At the DFT-r2SCAN level, Ba3Ag4In7 [C2/m, no. 12] shows a plasma energy ħω_p of 3.08 eV, an RMS Fermi velocity of 4.22 ×10⁵ m/s, a λ × ρ_0 of 24.8 ×10⁻¹⁶ Ω m², a plasma frequency along the direction where it is lowest of 2.40 eV, a maximum plasma frequency of 3.45 eV and a resistivity × MFP along the best axis of 20.7 ×10⁻¹⁶ Ω m².
At the DFT-r2SCAN level, Sr6PdAg2 [P21/c, no. 14] shows a 4d orbital population per Pd atom (occupied states) of 9.7, an occupied Pd 4d band center relative to the Fermi level of -3.11 eV, a 4d orbital population per Ag atom (occupied states) of 9.9 and an occupied Ag 4d band center relative to the Fermi level of -4.94 eV.